Simulation summary

| crystal | case | theory | remark | result |
|---|---|---|---|---|
| reaction Mo(N(CH3)2)2* → Mo(CH3NCH2)(N(CH3)2)* + H* on Mo(110) | - | RPBE//rev-vdW-DF2 | this method puts whole depositions too far uphill | energy of reaction with all species adsorbed separately -0.55 eV |
| the reaction CHCHCHCCHCO* + O* → CCHCHCCHCO* + OH* on Ir(111) | - | optB88-vdW//rev-vdW-DF2 | not checked against measurements | energy of reaction with all species adsorbed separately 0.30 eV |
| the reaction cyclo[C(CH(CH3)2)CHCH2C(CH3)CHCH]* → cymene* + H* on Ru(10-15) | cymene: p-cymene | r2SCAN+rVV10//rev-vdW-DF2 | not checked against measurements | energy of reaction with all species adsorbed separately -0.57 eV |
| SiOCH model surface of methylated a-SiO₂ (2.8 Si-CH₃/nm², 1.4 OH/nm²) | reaction O-[C3H9Si]* + Ta(NMe2)5 → O-Ta(NMe2)4* + [C3H9Si]NMe2 (Ta(NMe2)5 = pentakis(dimethylamido)tantalum) at a full inhibitor layer of (dimethylamino)trimethylsilane (bound by SiMe3(NMe2) + H* → SiC3H9* + C2H7N; 0.7 per nm²), 1.45 nm² of surface per supercell | r2SCAN+rVV10 | not checked against measurements; one patch of a glass that a learned potential made; the slab may have a lower form | ΔE, separated reactants → adsorbed products -0.59 eV |
| the reaction CHCOH* → CHCO* + H* on Cu(111) | - | r2SCAN+rVV10//rev-vdW-DF2 | not checked against measurements | energy of reaction with all species adsorbed separately -0.16 eV |